{"formula": "monoclinic TaLaO4", "xc": "mBEEF", "remark": "doubtful: it includes the strain energy of another functional's geometry", "enthalpy of formation [eV/atom]": -3.51}
{"formula": "Pd2NiTe6", "sg": "P-31m", "xc": "PBEsol", "enthalpy of formation [eV/atom]": -0.33}
{"formula": "tetragonal Ta4ZnCa3N4O8", "sg": "No. 111", "xc": "MACE-MPA-0+D3(BJ) (machine-learned potential)", "enthalpy of formation [eV/atom]": -2.29}
{"formula": "orthorhombic Zr3B4", "sg": "No. 71", "xc": "SevenNet-0 (machine-learned potential)", "enthalpy of formation [eV/atom]": -0.81}
{"formula": "monoclinic Ga4In3TlC6", "sg": "No. 6", "xc": "PBEsol", "enthalpy of formation [eV/atom]": 0.90}
{"formula": "LaPdZn2Si", "sg": "Imm2", "xc": "PBEsol", "enthalpy of formation [eV/atom]": -0.63}
{"formula": "triclinic Pd2Si5GeP4", "sg": "No. 1", "xc": "r²SCAN", "enthalpy of formation [eV/atom]": -0.26}
{"formula": "tetragonal BiCdBaF", "sg": "No. 129", "xc": "r2SCAN+D3(BJ)", "enthalpy of formation [eV/atom]": -1.95}